Simulation summary

With PBEsol, we obtain for Ti2RhAl5 (C2/m) a V/N of 15.2 Å^3/atom. With LDA (VWN), we obtain for SnMo2S5Te (P3m1) a calculated band gap of 0.00 eV.